When orthorhombic Ba2Ge2Se5 (space group No. 62) is calculated with r2SCAN+rVV10, the mean net atomic charge of Ba from Bader analysis is 1.48 e, the mean net atomic charge of Ge from Bader analysis is 0.83 e and the mean net atomic charge of Se from Bader analysis is -0.92 e.
When tetragonal TiTa2Ge2 (space group No. 127) is calculated with r²SCAN, the mean net atomic charge of Ti from Bader analysis is 1.20 e, the mean net atomic charge of Ta from Bader analysis is 0.74 e and the mean net atomic charge of Ge from Bader analysis is -1.34 e.
When rhombohedral Ba2IrAl2 (space group No. 166) is calculated with r²SCAN, the mean net atomic charge of Ba from Bader analysis is 0.75 e, the mean net atomic charge of Ir from Bader analysis is -4.16 e and the mean net atomic charge of Al from Bader analysis is 1.33 e.
When orthorhombic ScCoGe (space group No. 62) is calculated with r²SCAN, the mean net atomic charge of Sc from Bader analysis is 1.55 e, the mean net atomic charge of Co from Bader analysis is -0.60 e and the mean net atomic charge of Ge from Bader analysis is -0.95 e.
We ran r²SCAN on tetragonal La2AgZn4Si3 (space group No. 115) and found that its mean net atomic charge of La from Bader analysis is 1.49 e, its mean net atomic charge of Ag from Bader analysis is -0.56 e, its mean net atomic charge of Zn from Bader analysis is -0.04 e and its mean net atomic charge of Si from Bader analysis is -0.76 e.
We ran r²SCAN on orthorhombic ScPtIn2 (space group No. 63) and found that its mean net atomic charge of Sc from Bader analysis is 1.59 e, its mean net atomic charge of Pt from Bader analysis is -1.77 e and its mean net atomic charge of In from Bader analysis is 0.09 e.
When SrPtGa (space group Pnma) is calculated with r²SCAN, the mean net atomic charge of Sr from Bader analysis is 1.35 e, the mean net atomic charge of Pt from Bader analysis is -1.51 e and the mean net atomic charge of Ga from Bader analysis is 0.17 e.
When monoclinic Na2SrI2Br2 (space group No. 12) is calculated with r2SCAN+rVV10, the mean net atomic charge of Na from Bader analysis is 0.87 e, the mean net atomic charge of Sr from Bader analysis is 1.58 e, the mean net atomic charge of I from Bader analysis is -0.81 e and the mean net atomic charge of Br from Bader analysis is -0.84 e.